Calculations on isolated Ga atom on substrate-free 1H-WS₂ single layer with two side-by-side through-thickness S divacancies (at the first-order saddle point of the penetration path) with r2SCAN+rVV10 yield a normal distance to the central plane of the 2D layer of 0.00 Å, a Bader charge of Ga of 0.36 e, a local magnetic moment on the Ga atom from Hirshfeld partitioning of 0.12 μB, a net magnetic moment (spin) of 1 μB, a minimum Ga–W distance of 2.30 Å and a deformation energy, E_def, of the 2D sheet of 2.06 eV.
With r2SCAN, we obtain for a free-standing 1.47 nm thick (0001) film of Ta2N (space group P-3m1) (9 atomic layers, both faces Ta-terminated and cut 1.26 Å above the next N layer, 300 K, current along [11-20]) (remark: not checked against measurements) a ballistic conductance divided by width (G_b/W) of 8.52 G₀/nm, a ballistic conductance per unit cross-sectional area of 0.449 ×10¹⁵ S/m², a bulk-normalized ballistic conductance per area of 0.639 and a (σ/τ)/(σ/τ)_bulk at equal constant τ of 0.466.
With r2SCAN with half a core hole, we obtain for an O atom (neighbours Ga at 1.87 Å (which has 4 O), In at 2.07 Å (5 O), In at 2.24 Å (6 O); 1.81 Å from the defect) at an O vacancy (charge +2; the missing O was bonded to 2 In and 1 Ga; nearest metals Ga at 2.1 Å, In at 2.3 Å, In at 3.2 Å, In at 3.2 Å and Zn at 4.0 Å) in low-density a-InGaZnO₄ (ρ = 4.75 g/cm³) (convolved with a 1 eV broadening function, energies calibrated on the observed peak of ZnO) (remark: such values missed their lab check; a learned potential made the glass; includes a lasting rearrangement of the glass) an O K-edge absorption threshold (taken at a cross-section of 0.25 Mb) of 531.48 eV, an O K-edge XAS centroid (528–548 eV) of 538.59 eV, an E_peak (O K-edge XAS, peak 1 of 3) of 533.3 eV, an O K-edge absorption peak energy (2nd of 3 peaks) of 535.3 eV and an O K-edge XAS peak energy E_peak (3rd of 3) of 538.0 eV.
With PBEsol, we obtain for the band of the antisymmetric Al-N stretch of NH bonded to three Al (7 modes per cell) on AlN(10-10), with one F on each top Al and one H on each top N (cell area 0.9 nm²) (remark: not checked against measurements) a surface-normal component of the infrared intensity per cell of 2.9 km/mol.
With HISS, we obtain for near-interface N_O in an a-Al₂O₃/a-InGa₃Zn₂O₈ stack (0.2 Å into the amorphous InGa3Zn2O8 from interface 1, at a site bonded to 1 Al + 1 Ga + 1 Zn, Fermi level at the VBM of amorphous InGa3Zn2O8, against N2 molecules and O2 molecules) (remark: one site in one model; includes a wider rearrangement of the stack; not converged with the cell's size; not checked against measurements) a formation energy of the +4 charge state of -5.03 eV and a formation energy of the +2 charge state of -0.90 eV.
With r2SCAN ΔSCF on HSE06 geometries, we obtain for a Si atom (bonded to 1 H at 1.78 Å and 4 C at 1.89 to 1.95 Å; bonded to the added H; 6.8 Å into the 4H-SiC from the interface) at interstitial H (charge -1; 6.8 Å into the 4H-SiC from the interface) in a stack of nitrided SiO₂ on the (112̄0) face of 4H-SiC (remark: atoms' shifts narrowly missed their lab check; one small model of the interface; the frozen core made Si's shifts 12% too large in test molecules) a Si 2p binding energy shift with respect to the same atom without the defect of -0.56 eV.
Calculations on a C atom (in C3H8N; bonded to 3 H and N) of reacted Zr(NEtMe)4 (split into C9H24N3Zr (on Mo and O) and C3H8N (on Mo)) on Mo(110) slab with a p(2×1) array of O adatoms in threefold-coordinated hollows (½ monolayer) (areal coverage of 0.55 per square nanometer) with PBEsol ΔSCF on r2SCAN+rVV10 geometries (remark: not checked against measurements; other products may be lower) yield a core-level C 1s binding-energy shift (relative to C bonded to 3 H and N in gaseous Zr(NEtMe)4, a mean over 4 such atoms, after adding the adsorbate-free surface's work function) of -0.65 eV.
With rev-vdW-DF2, we obtain for the reaction Rh(CH2CHCH2)3* → Rh(CH2CHCH2)2(CH2CHCH)* + H* on Rh(111) precovered with 10.2 O per nm² (1.57 nm² cell) (remark: this method missed its lab check on clean surfaces' barriers; any barrier to entering the layer is left out) an apparent activation barrier, referenced to the gas-phase reactant of -0.70 eV.
With r2SCAN, we obtain for a Sb atom occupying a Ta lattice site in tantalum carbide (Ta₂C) (space group P3̄m1) (chemical-potential range limited by precipitation of the pure elements or by vacancies forming spontaneously, without other compounds as competing phases) (remark: not checked against measurements) a solution energy of Sb under Ta-rich conditions, relative to bulk Sb of 4.22 eV and a solution energy of Sb under C-rich conditions, relative to bulk Sb of 3.12 eV.
Calculations on the etch step (*Ge)(*GeH)2GeH + Br2(g) → (*Ge)(*GeH)GeHBr + *GeHBr (Br2 breaking the Ge-Ge chain bond) on H-terminated Ge(110) (one H per surface Ge atom) (1.36 nm² surface cell) with HSE06-D3(BJ)//r2SCAN+rVV10 (remark: not checked against measurements) yield an E_rxn (product minus isolated reactants) of -1.28 eV and a product energy relative to the separated reactants at the best site found of -1.68 eV.
Calculations on an O atom (bonded to 5 Zn; to 4 Zn without the defect; 3.57 Å from the defect) at interstitial H (charge -1; as a hydroxyl; nearest metals Zn at 2.0 Å, Zn at 2.3 Å, Zn at 2.5 Å, Zn at 2.5 Å and Zn at 2.8 Å) in amorphous indium-zinc oxide (1:5 In:Zn) with r2SCAN (remark: not checked against measurements; a learned potential made the glass; it may ionize in a larger cell; metals trap two of the electrons, and in HSE06 such forms are almost never as stable as charge +1; without the cell's charged background, about 0.2 eV higher per unit of positive charge; with the core hole its sign may differ) yield a ΔE_B(O 1s, initial state) with respect to the pristine-film O average of 0.02 eV and an O 1s BE shift (initial state only, same atom, defective minus pristine) of -0.08 eV.
With r2SCAN+rVV10, we obtain for a loss peak (mostly the C-H stretch of CH3 bonded to N; the 2nd highest in wavenumber of 3 such) in the infrared difference spectrum (after less before, reacting groups only, field normal to the surface, 20 cm-1 line width) of the step NMe2* → NMe* + CH3* (earlier: NMe2 is adsorbed alone) on pristine Ru(0001) slab (cell area 1.0 nm²) (remark: such values missed their lab check in r2SCAN+rVV10; the product may have lower forms) a band position (harmonic approximation) of 2808 cm-1.
Calculations on Sn on P's site in zinc-blende GaP (space group F-43m) (charge +1, spin 1, about C3v symmetry, nucleus: Sn with 4 Ga at 2.53 to 2.65 Å, part of the defect and with the most spin) with DD-PBE0 on HSE06 geometries (remark: the ground state is unsure) yield a net spin within the atom's Voronoi cell of 0.501 electrons.
Calculations on an adsorbed Ni monomer at a type-B step (triangular microfacet) on Zn(0001) with r2SCAN+rVV10 (remark: this method missed its lab check on metal adatoms; a lower site may have been missed; probably depends on the cell's size; one such structure, met by chance) yield an adsorption energy referenced to the free atom, for the incorporated or reconstructed state of -4.502 eV.
Calculations on w-AlN with 25% of the cation sites occupied by Mg and 25% by Zr (dopants in every other c-plane only) (σ = 0, Al₂₄Mg₁₂Zr₁₂N₄₈ supercell, monodomain) with r2SCAN (remark: the same calculation in r2SCAN+rVV10 missed its lab check) yield a piezoelectric coefficient d33 of 17.4 pm/V, a piezoelectric coefficient d31 of -6.5 pm/V, a piezoelectric coefficient d15 of -5.4 pm/V and a d33,f of a substrate-clamped film along the c axis of 9.92 pm/V.
Calculations on Mg on Ga's site next to interstitial Li in zinc-blende GaAs (space group F-43m) (charge 0, C2v symmetry, local vibrational mode: the 2nd highest of 6) with r2SCAN yield a fraction of the mode's kinetic energy localized on the defect's Li atom of 0.84, a mode kinetic energy fraction on As at 2.49 Å from the defect's Li of 0.05, a fraction of the mode's kinetic energy localized on the defect's Mg atom of 0.03, a mode kinetic energy fraction on As at 2.48 Å from the defect's Li of 0.03 and a tilt of the defect Li atom's oscillation direction away from ⟨110⟩ of 15 °.
With transition-state theory on r2SCAN+rVV10, we obtain for a single Y atom adsorbed on Au(100) (remark: this method missed its lab check on barriers; the adatom is metastable, as it's lower once it enters or rearranges the surface; the prefactor is assumed, and may be tenfold off; only a scale, as the barrier is under 3 kT) an exchange rate per path with a surface atom at 100 °C of 1.7e+11 s⁻¹, an exchange rate per path with a surface atom at 250 °C of 3.7e+11 s⁻¹ and an exchange rate per path with a surface atom at 400 °C of 5.8e+11 s⁻¹.
With PBEsol, we obtain for a supported Mo_6 cluster on bare m-WO₃(001) (most stable configuration found, no reaction with the surface) (remark: the same calculation in r2SCAN+rVV10 missed its lab check; an atom lies within the surface) an excess energy per atom relative to the bulk metal of 1.64 eV, an energy released per atom on forming the adsorbed cluster from free gas-phase atoms (positive if exothermic) of 5.48 eV and an energy to split into supported clusters of 4 and 2 atoms of 0.06 eV.
With PBEsol on HSE06 geometries, we obtain for an Os atom occupying an In lattice site in bixbyite In₂O₃ (space group Ia3̄) (charge +1, spin 1, on the In site with 6 O at a mean 2.18 Å, about Ci symmetry, nucleus: In with 6 O at 2.12 to 2.29 Å, 3.36 Å from the atom with the most spin, mean of 2 alike) an indium-115 quadrupole coupling constant eQV_zz/h of 159 MHz and a net spin within the atom's Voronoi cell of 0.014 electrons.
Calculations on the band of the symmetric Si-C stretch of CH3 bonded to Si (one mode per cell) at the reacting site before the step O-H* + O-SiMe2(NMe2)* → (O)2SiMe2* + HNMe2 (earlier: SiMe2(NMe2)2 binds at O-H and loses NMe2 as HNMe2) on amorphous SiO2 with 4.1 OH per nm² (1.5 nm² cell) with r2SCAN+rVV10 (remark: one small patch, and a learned potential made the glass; less sure, as it couples to atoms that were held) yield a relative contribution of the named vibration to the band of 40 %.
Calculations on one N atom replacing one O atom in amorphous Ga-Zn oxide (Ga:Zn atomic ratio 2:1) (site-averaged) with r2SCAN (remark: a learned potential made the glass; not checked against measurements, and a related check on crystals missed; a single hole may be bound too weakly) yield an effective electron correlation energy (U) of 0.36 eV.
Calculations on the reaction IrCl* → Ir* + Cl* on Al/Ir-terminated IrAl(110) precovered with 6.8 Al(CH3) per nm² (surface cell area 1.02 nm²) with harmonic transition-state theory on optB88-vdW//rev-vdW-DF2 (remark: the same calculation in rev-vdW-DF2 missed its lab check on clean surfaces' barriers; the layer rearranges into a higher form than its reference, and a lower one may exist; an adsorbed state may be short-lived; only an estimate, as no saddle converged) yield a log10 of the reverse rate constant in s⁻¹ at 300 °C, per site at unit coverages of 12.1.
Calculations on an unsupported (001) nanosheet comprising 6 cationic layers of orthorhombic Pca21-Hf₀.₅Zr₀.₅O₂ (P along c, Hf/Zr alternating planes, 1×2, +P face capped with 2 OH⁻ and −P face with 2 H⁺, 1×Ba_Hf and 1×V_O per 53 Å² cell, dopants in the topmost cation layer at the H⁺-capped −P face) with r2SCAN+rVV10 (remark: not checked against measurements) yield a doping energy per Ba atom, rock-salt BaO source and m-HfO₂ sink of -2.094 eV per Ba.
Calculations on atomic Cl adsorbed on Si-terminated CoSi2(111) precovered with 10.8 H per nm² (1.12 nm² cell) with rev-vdW-DF2 yield a minimum adsorbate–surface Cl–Si distance of 2.12 Å.